Crystal	Space group	Case	Method	Remark	²⁷Al Fermi contact coupling A_iso [MHz]	b(²⁷Al) = (A_∥ − A_iso)/2 [MHz]
alpha-Al2O3	R-3c	Ir substituting for Al (Ir_Al), charge +2, spin 1, about C1 symmetry, nucleus: Al with 6 O at 1.81 to 2.04 Å, 2.89 Å from the atom with the most spin	PBEsol on HSE06 geometries	the isotropic part lacks core polarization	9.01	1.21
wurtzite AlN	P6_3mc	Sc substituting for Al next to an Al-site vacancy (Sc_Al–V_Al), charge 0, spin 3/2, about Cs symmetry, nucleus: Al with 4 N at 1.86 to 1.89 Å, 3.8 Å from the atom with the most spin, mean of 2 alike	PBEsol on HSE06 geometries	the isotropic part lacks core polarization	-6.70	0.39